Relaxed structures from a DFT study of interstitial Zn at the Ga core of the 90° Shockley partial in GaSb (F-43m)

They can include metastable forms and reference structures, such as a clean host or a free molecule. Learned potentials proposed many of the starting structures, and made any amorphous part.

The defect in the dipole's cell (Ga288Sb288Zn), relaxed in r2SCAN:
577
Lattice="21.2393 -21.3152 0.0118 23.7565 21.3152 -0.032 0 0 17.3492" pbc="T T T"
Sb 22.112 -18.212 0.027
Ga 24.581 -17.31 0.025
Sb 16.966 -14.656 0.021
Sb 24.477 -14.657 0.016
Ga 19.471 -13.761 0.023
Ga 26.938 -13.722 0.012
Sb 11.881 -11.12 0.025
Sb 19.439 -11.096 0.013
Sb 26.905 -11.088 0.001
Ga 21.946 -10.212 0.009
Sb 21.98 -7.551 0.006
Ga 9.293 -6.674 0.023
Ga 16.978 -6.659 0
Ga 24.487 -6.659 0
Ga 31.884 -6.748 0.005
Sb 39.172 -4.051 0.003
Sb 9.192 -4.007 0.032
Sb 24.606 -4 -0.002
Ga 4.142 -3.111 0.024
Ga 19.658 -3.111 -0.005
Ga 27.119 -3.103 -0.011
Sb 20.008 -0.462 -0.009
Sb 41.306 -0.467 0.013
Ga 1.228 0.446 0.047
Sb 38.333 3.033 0.016
Sb 22.866 3.103 -0.008
Sb 8.262 3.154 -0.003
Sb 15.572 3.313 0
Ga 33.076 3.885 0.041
Ga 25.397 4.002 -0.007
Ga 40.821 3.994 0.007
Ga 18.063 4.097 0
Sb 33.099 6.582 0.011
Sb 18.089 6.721 0
Sb 25.508 6.66 -0.006
Ga 28.034 7.533 -0.001
Ga 35.632 7.494 0.003
Ga 20.576 7.589 -0.008
Sb 20.582 10.231 -0.005
Sb 28.063 10.197 -0.003
Ga 15.617 11.063 0.012
Ga 23.072 11.116 -0.01
Ga 30.581 11.071 0.009
Sb 15.578 13.692 0.041
Sb 30.544 13.741 -0.002
Sb 23.023 13.768 -0.011
Ga 18.037 14.623 -0.008
Ga 25.515 14.653 -0.011
Sb 25.406 17.309 -0.014
Ga 20.381 18.194 -0.006
Ga 34.368 -3.285 0.094
Sb 3.772 -0.454 0.111
Ga 38.766 0.366 0.069
Ga 8.463 0.496 0.091
Ga 15.012 0.757 0.245
Sb 34.788 -0.728 0.417
Ga 12.461 0.639 1.496
Sb 13.228 -3.916 2.032
Sb 30.628 -11.092 2.145
Ga 13.166 -6.607 2.107
Ga 15.835 -3.066 2.125
Sb 31.071 -0.503 2.119
Ga 26.272 0.449 2.112
Sb 11.882 3.189 2.067
Ga 14.314 4.161 2.144
Ga 9.412 7.602 2.111
Sb 18.379 -18.208 2.195
Ga 20.861 -17.301 2.196
Sb 20.747 -14.647 2.186
Sb 28.186 -14.61 2.163
Ga 15.653 -13.814 2.192
Ga 23.235 -13.758 2.183
Sb 15.651 -11.122 2.178
Sb 23.196 -11.103 2.175
Ga 33.127 -10.269 2.159
Ga 10.621 -10.195 2.198
Ga 18.171 -10.217 2.185
Ga 25.683 -10.204 2.174
Sb 33.113 -7.652 2.156
Sb 25.708 -7.555 2.169
Sb 10.626 -7.496 2.189
Sb 18.21 -7.541 2.186
Ga 35.584 -6.776 2.236
Ga 20.738 -6.663 2.176
Ga 28.204 -6.678 2.156
Sb 5.448 -3.979 2.201
Sb 20.862 -3.999 2.18
Sb 28.298 -4.026 2.158
Ga 30.795 -3.159 2.164
Ga 23.392 -3.097 2.165
Ga 37.984 -3.106 2.173
Ga 7.952 -3.041 2.24
Sb 37.412 -0.529 2.157
Sb 16.328 -0.422 2.202
Sb 23.715 -0.448 2.159
Ga 18.855 0.467 2.157
Ga 42.526 0.453 2.162
Sb 34.304 2.974 2.242
Sb 4.589 3.099 2.182
Sb 19.166 3.113 2.172
Sb 26.644 3.096 2.152
Ga 36.956 3.824 2.189
Ga 21.67 4.009 2.165
Ga 29.219 3.953 2.157
Ga 7.014 4.072 2.15
Sb 36.888 6.541 2.168
Sb 29.3 6.63 2.161
Sb 21.773 6.664 2.162
Sb 14.357 6.769 2.171
Ga 31.848 7.481 2.195
Ga 16.857 7.576 2.171
Ga 24.276 7.561 2.162
Sb 16.857 10.204 2.177
Sb 24.309 10.22 2.162
Sb 31.867 10.179 2.176
Ga 19.334 11.105 2.163
Ga 26.815 11.109 2.163
Sb 19.285 13.748 2.16
Sb 26.785 13.773 2.162
Ga 21.763 14.641 2.158
Ga 29.292 14.668 2.17
Sb 21.65 17.288 2.15
Ga 24.117 18.189 2.152
Sb 23.789 20.848 2.167
Sb 35.572 -4.157 2.268
Ga 5.067 0.457 2.266
Sb 7.663 -0.371 2.438
Ga 33.564 0.395 2.437
Sb 12.708 -0.436 3.954
Ga 12.051 -3.037 4.241
Ga 38.854 0.417 4.176
Ga 26.951 -13.758 4.348
Sb 19.448 -11.1 4.347
Sb 26.906 -11.116 4.339
Ga 14.392 -10.184 4.337
Ga 21.953 -10.215 4.344
Ga 29.387 -10.244 4.32
Sb 21.987 -7.557 4.339
Sb 29.384 -7.615 4.326
Sb 14.41 -7.488 4.315
Ga 31.881 -6.825 4.32
Ga 24.489 -6.658 4.336
Ga 16.949 -6.611 4.344
Sb 31.893 -4.213 4.313
Sb 24.606 -4.004 4.33
Sb 39.211 -4.04 4.326
Ga 19.614 -3.085 4.339
Ga 27.115 -3.115 4.326
Sb 27.394 -0.464 4.314
Sb 41.384 -0.467 4.341
Ga 29.896 0.414 4.277
Ga 1.246 0.454 4.346
Ga 22.499 0.458 4.34
Sb 30.443 3.041 4.347
Sb 15.454 3.126 4.29
Sb 22.876 3.104 4.33
Sb 38.346 3.058 4.348
Sb 8.202 3.23 4.341
Ga 17.949 4.002 4.335
Ga 25.409 4.002 4.32
Ga 40.839 3.998 4.327
Ga 10.658 4.132 4.278
Sb 18.047 6.65 4.335
Sb 25.522 6.667 4.325
Sb 10.662 6.753 4.261
Ga 20.538 7.546 4.329
Ga 35.632 7.485 4.338
Ga 13.136 7.618 4.339
Ga 28.047 7.553 4.323
Sb 13.126 10.235 4.334
Sb 20.564 10.196 4.326
Sb 28.089 10.227 4.327
Ga 15.625 11.06 4.35
Ga 23.053 11.095 4.331
Ga 30.613 11.127 4.334
Sb 23.01 13.749 4.328
Sb 30.614 13.818 4.331
Ga 18.054 14.633 4.333
Ga 25.5 14.637 4.329
Sb 25.383 17.292 4.325
Ga 20.424 18.195 4.326
Sb 22.122 -18.208 4.363
Ga 24.593 -17.304 4.365
Sb 16.979 -14.657 4.354
Sb 24.479 -14.656 4.352
Ga 19.482 -13.761 4.354
Sb 11.881 -11.127 4.36
Ga 9.379 -6.527 4.364
Sb 17.037 -3.929 4.353
Sb 9.393 -3.811 4.37
Ga 34.328 -3.301 4.441
Ga 4.109 -3.124 4.36
Sb 3.756 -0.464 4.368
Sb 19.935 -0.435 4.388
Ga 15.175 0.47 4.399
Ga 33.074 3.857 4.422
Sb 33.099 6.562 4.388
Sb 15.603 13.683 4.369
Ga 8.784 0.666 4.699
Sb 33.938 -0.701 4.873
Ga 11.057 0.657 5.708
Sb 31.269 -0.631 6.269
Sb 37.775 -0.477 6.407
Sb 11.836 3.134 6.388
Sb 18.373 -18.209 6.536
Ga 20.861 -17.308 6.537
Sb 20.745 -14.65 6.528
Sb 28.189 -14.609 6.528
Ga 15.703 -13.757 6.517
Ga 23.237 -13.764 6.525
Sb 15.674 -11.084 6.503
Sb 23.193 -11.107 6.517
Sb 30.636 -11.095 6.486
Ga 10.622 -10.188 6.525
Ga 18.19 -10.198 6.509
Ga 25.682 -10.212 6.507
Ga 33.122 -10.234 6.512
Sb 25.704 -7.564 6.506
Sb 33.115 -7.611 6.513
Sb 10.629 -7.488 6.528
Sb 18.222 -7.531 6.499
Ga 35.606 -6.781 6.547
Ga 20.746 -6.657 6.502
Ga 28.2 -6.699 6.499
Ga 13.162 -6.576 6.5
Sb 28.279 -4.055 6.497
Sb 5.422 -4.014 6.517
Sb 20.868 -3.998 6.494
Sb 13.213 -3.88 6.495
Ga 30.766 -3.212 6.454
Ga 7.911 -3.06 6.521
Ga 23.397 -3.099 6.495
Ga 37.983 -3.141 6.489
Sb 23.721 -0.45 6.495
Ga 26.236 0.47 6.482
Ga 42.588 0.461 6.491
Sb 4.59 3.112 6.523
Sb 19.139 3.094 6.504
Sb 26.626 3.111 6.496
Ga 14.313 4.028 6.473
Ga 21.652 3.995 6.494
Ga 29.186 3.991 6.487
Ga 37.051 3.974 6.518
Ga 7.03 4.074 6.534
Sb 36.952 6.644 6.508
Sb 14.34 6.67 6.483
Sb 21.765 6.654 6.497
Sb 29.286 6.657 6.498
Ga 16.829 7.542 6.501
Ga 24.271 7.546 6.494
Ga 31.827 7.523 6.522
Ga 9.425 7.588 6.451
Sb 16.849 10.179 6.513
Sb 24.304 10.205 6.497
Sb 31.861 10.208 6.509
Ga 19.331 11.078 6.495
Ga 26.81 11.09 6.497
Sb 19.297 13.721 6.487
Sb 26.773 13.751 6.495
Ga 21.768 14.64 6.501
Ga 29.277 14.641 6.494
Sb 21.665 17.292 6.498
Ga 24.134 18.2 6.503
Sb 23.87 20.866 6.52
Sb 35.583 -4.156 6.581
Ga 15.804 -3.015 6.551
Sb 7.334 -0.441 6.616
Ga 4.854 0.452 6.572
Ga 18.68 0.457 6.574
Sb 34.533 3.031 6.59
Sb 16.079 -0.355 6.732
Ga 35.318 0.459 6.797
Sb 11.065 -0.43 8.206
Ga 30.102 0.423 8.502
Sb 14.441 -7.524 8.647
Sb 39.208 -4.089 8.643
Ga 11.7 -3.024 8.56
Sb 27.512 -0.459 8.59
Ga 38.908 0.417 8.587
Sb 30.475 3.069 8.626
Ga 10.68 4.097 8.559
Sb 10.657 6.718 8.613
Ga 13.138 7.574 8.644
Sb 13.129 10.196 8.648
Sb 22.129 -18.207 8.711
Ga 24.599 -17.305 8.704
Sb 24.493 -14.65 8.694
Sb 16.973 -14.646 8.694
Ga 19.478 -13.752 8.694
Ga 26.957 -13.716 8.687
Sb 11.88 -11.107 8.7
Sb 19.44 -11.087 8.686
Sb 26.924 -11.077 8.679
Ga 14.401 -10.206 8.674
Ga 21.948 -10.206 8.682
Ga 29.418 -10.215 8.662
Sb 29.433 -7.57 8.668
Sb 21.979 -7.546 8.678
Ga 16.976 -6.651 8.675
Ga 24.486 -6.655 8.672
Ga 31.921 -6.692 8.675
Ga 9.298 -6.64 8.696
Sb 9.206 -3.973 8.699
Sb 17.099 -3.988 8.666
Sb 24.605 -3.997 8.667
Sb 31.965 -4.047 8.662
Ga 4.147 -3.114 8.705
Ga 19.651 -3.108 8.67
Ga 27.117 -3.099 8.655
Sb 20.012 -0.462 8.664
Sb 41.403 -0.465 8.657
Ga 22.529 0.459 8.656
Sb 8.271 3.105 8.665
Sb 22.865 3.105 8.667
Sb 38.352 3.05 8.684
Sb 15.533 3.237 8.671
Ga 33.085 3.884 8.702
Ga 25.395 4.004 8.666
Ga 40.844 4.007 8.678
Ga 18.012 4.067 8.668
Sb 33.101 6.584 8.677
Sb 18.076 6.697 8.669
Sb 25.508 6.662 8.668
Ga 28.034 7.536 8.673
Ga 35.628 7.509 8.668
Ga 20.561 7.577 8.666
Sb 20.577 10.222 8.669
Sb 28.065 10.201 8.672
Ga 15.617 11.056 8.68
Ga 23.068 11.108 8.667
Ga 30.583 11.082 8.681
Sb 15.589 13.685 8.708
Sb 23.025 13.76 8.67
Sb 30.552 13.754 8.671
Ga 18.057 14.59 8.652
Ga 25.517 14.649 8.669
Sb 25.411 17.305 8.67
Ga 20.407 18.185 8.662
Ga 34.471 -3.266 8.795
Sb 3.8 -0.455 8.8
Ga 8.6 0.431 8.75
Ga 1.271 0.454 8.754
Ga 14.957 0.68 8.999
Sb 35.002 -0.685 9.231
Ga 12.669 0.65 9.991
Sb 37.587 -0.649 10.613
Sb 13.223 -3.867 10.682
Sb 11.915 3.142 10.671
Sb 28.197 -14.625 10.841
Sb 23.198 -11.099 10.847
Sb 30.637 -11.118 10.828
Ga 33.126 -10.273 10.823
Ga 25.686 -10.198 10.845
Sb 33.111 -7.654 10.825
Sb 25.713 -7.548 10.839
Ga 20.735 -6.662 10.85
Ga 28.21 -6.668 10.828
Ga 13.167 -6.562 10.776
Sb 28.305 -4.014 10.823
Ga 38.002 -3.259 10.829
Ga 23.391 -3.096 10.836
Ga 30.803 -3.142 10.835
Ga 15.852 -3.048 10.813
Sb 31.078 -0.485 10.765
Sb 23.73 -0.448 10.823
Ga 26.285 0.451 10.776
Ga 42.511 0.462 10.85
Sb 19.164 3.11 10.837
Sb 26.648 3.098 10.822
Ga 36.93 3.841 10.838
Ga 29.225 3.947 10.828
Ga 21.663 4.011 10.838
Ga 7.036 4.054 10.8
Ga 14.312 4.168 10.799
Sb 29.303 6.627 10.832
Sb 36.883 6.555 10.831
Sb 21.772 6.666 10.835
Sb 14.366 6.772 10.833
Ga 9.432 7.565 10.793
Ga 16.863 7.578 10.837
Ga 24.275 7.561 10.838
Sb 16.861 10.203 10.847
Sb 24.309 10.219 10.839
Sb 31.87 10.187 10.845
Ga 19.337 11.103 10.839
Ga 26.815 11.107 10.839
Sb 19.287 13.746 10.841
Sb 26.786 13.77 10.841
Ga 21.763 14.64 10.837
Ga 29.294 14.666 10.845
Sb 21.648 17.289 10.834
Ga 24.117 18.191 10.833
Sb 18.386 -18.2 10.87
Ga 20.87 -17.296 10.871
Sb 20.748 -14.642 10.86
Ga 15.652 -13.809 10.861
Ga 23.238 -13.754 10.854
Sb 15.649 -11.117 10.851
Ga 10.622 -10.177 10.87
Ga 18.17 -10.214 10.858
Sb 10.632 -7.476 10.859
Sb 18.207 -7.538 10.86
Ga 35.593 -6.821 10.914
Sb 5.451 -3.983 10.881
Sb 20.861 -3.998 10.851
Ga 7.957 -3.049 10.912
Sb 16.42 -0.432 10.892
Ga 5.08 0.455 10.949
Ga 18.912 0.457 10.861
Sb 34.285 2.992 10.922
Sb 4.603 3.096 10.866
Ga 31.848 7.49 10.86
Sb 23.778 20.85 10.853
Sb 35.567 -4.201 10.979
Sb 7.67 -0.383 11.079
Ga 33.566 0.407 11.135
Sb 12.681 -0.392 12.542
Ga 10.69 4.047 12.847
Ga 12.061 -2.993 12.903
Ga 38.631 0.426 12.94
Sb 15.457 3.122 12.944
Sb 22.122 -18.208 13.04
Ga 24.593 -17.302 13.036
Sb 16.964 -14.664 13.026
Sb 24.475 -14.654 13.025
Ga 19.472 -13.769 13.026
Ga 26.948 -13.76 13.012
Sb 11.881 -11.123 13.029
Sb 19.441 -11.106 13.02
Sb 26.904 -11.118 13.009
Ga 29.388 -10.253 12.992
Ga 14.39 -10.177 13.009
Ga 21.948 -10.219 13.016
Sb 21.984 -7.559 13.011
Sb 29.38 -7.622 12.996
Sb 14.409 -7.479 12.979
Ga 31.878 -6.835 12.994
Ga 24.487 -6.659 13.006
Ga 16.953 -6.617 13.027
Ga 9.384 -6.524 13.038
Sb 31.878 -4.222 12.983
Sb 39.193 -4.054 13.042
Sb 24.606 -4.004 12.998
Sb 17.045 -3.938 13.031
Sb 9.407 -3.808 13.04
Ga 4.107 -3.127 13.035
Ga 19.623 -3.09 13.018
Ga 27.113 -3.109 12.991
Sb 3.738 -0.468 13.037
Sb 27.405 -0.459 12.982
Sb 41.219 -0.468 12.952
Ga 29.923 0.398 12.965
Ga 1.222 0.452 13.033
Ga 15.17 0.453 13.027
Ga 22.549 0.459 13.023
Sb 30.442 3.036 13.025
Sb 22.884 3.108 12.999
Sb 38.309 3.08 13
Sb 8.21 3.228 13.03
Ga 17.95 4.004 12.997
Ga 25.415 4.002 12.994
Ga 40.829 3.988 12.996
Sb 10.685 6.69 12.953
Sb 18.051 6.654 13.004
Sb 25.526 6.666 12.998
Ga 20.541 7.549 13.003
Ga 35.629 7.488 13.01
Ga 13.14 7.618 12.995
Ga 28.052 7.551 12.995
Sb 13.119 10.233 13.002
Sb 20.563 10.201 13.006
Sb 28.092 10.225 13
Ga 15.625 11.041 13.023
Ga 23.053 11.097 13.007
Ga 30.616 11.125 13.007
Sb 23.007 13.752 13.008
Sb 30.619 13.817 13.004
Ga 18.045 14.616 13.017
Ga 25.498 14.637 13.005
Sb 25.379 17.293 13.005
Ga 20.395 18.198 12.998
Ga 34.307 -3.298 13.131
Sb 20.003 -0.444 13.07
Ga 33.057 3.884 13.102
Sb 33.092 6.58 13.057
Sb 15.599 13.66 13.055
Ga 8.662 0.657 13.37
Sb 33.821 -0.706 13.537
Ga 10.99 0.61 14.324
Sb 31.235 -0.67 14.993
Sb 13.219 -3.883 15.149
Ga 30.74 -3.255 15.134
Sb 11.893 3.182 15.109
Ga 14.393 4.111 15.126
Ga 9.428 7.568 15.118
Sb 18.348 -18.214 15.207
Ga 20.843 -17.316 15.205
Sb 20.731 -14.658 15.2
Sb 28.182 -14.599 15.2
Ga 15.698 -13.761 15.195
Ga 23.223 -13.77 15.196
Sb 15.672 -11.087 15.173
Sb 23.183 -11.114 15.189
Sb 30.634 -11.114 15.155
Ga 10.625 -10.196 15.201
Ga 18.189 -10.206 15.186
Ga 25.672 -10.22 15.176
Ga 33.117 -10.247 15.185
Sb 25.693 -7.571 15.176
Sb 33.101 -7.629 15.188
Sb 10.632 -7.495 15.2
Sb 18.226 -7.541 15.177
Ga 35.59 -6.797 15.224
Ga 20.75 -6.663 15.179
Ga 28.188 -6.708 15.167
Ga 13.166 -6.585 15.17
Sb 28.252 -4.065 15.166
Sb 5.42 -4.021 15.192
Sb 20.877 -4.004 15.171
Ga 7.918 -3.092 15.19
Ga 23.407 -3.102 15.171
Ga 37.93 -3.141 15.193
Ga 15.81 -3.024 15.227
Sb 23.746 -0.454 15.183
Sb 37.621 -0.485 15.182
Ga 42.44 0.44 15.158
Ga 4.819 0.456 15.237
Ga 18.739 0.477 15.227
Ga 26.261 0.463 15.166
Sb 4.587 3.116 15.196
Sb 19.151 3.113 15.17
Sb 26.628 3.108 15.173
Ga 21.666 4.001 15.165
Ga 29.185 3.989 15.164
Ga 37.031 3.966 15.209
Ga 7.02 4.091 15.21
Sb 36.948 6.638 15.179
Sb 14.36 6.733 15.155
Sb 21.771 6.66 15.171
Sb 29.287 6.655 15.174
Ga 24.277 7.548 15.167
Ga 31.827 7.523 15.203
Ga 16.859 7.564 15.174
Sb 16.857 10.194 15.193
Sb 24.306 10.206 15.171
Sb 31.861 10.206 15.185
Ga 19.336 11.095 15.174
Ga 26.813 11.087 15.169
Sb 19.287 13.738 15.181
Sb 26.773 13.749 15.169
Ga 29.278 14.632 15.167
Ga 21.758 14.654 15.174
Sb 21.645 17.309 15.174
Ga 24.116 18.206 15.172
Sb 23.771 20.865 15.171
Sb 35.542 -4.179 15.266
Sb 7.293 -0.471 15.305
Sb 16.131 -0.353 15.345
Sb 34.502 3.061 15.259
Ga 35.122 0.466 15.474
Zn 12.948 0.943 16.226
Sb 10.899 -0.578 16.958
Ga 30.101 0.427 17.216
Ga 14.402 -10.218 17.348
Ga 29.396 -10.233 17.324
Sb 29.399 -7.599 17.336
Sb 14.443 -7.536 17.318
Sb 31.9 -4.123 17.337
Sb 17.104 -3.992 17.339
Ga 11.723 -3.155 17.256
Sb 27.519 -0.463 17.286
Ga 22.531 0.456 17.334
Sb 30.47 3.073 17.309
Ga 10.687 4.118 17.284
Sb 10.656 6.737 17.294
Ga 13.141 7.584 17.33
Sb 13.128 10.204 17.329
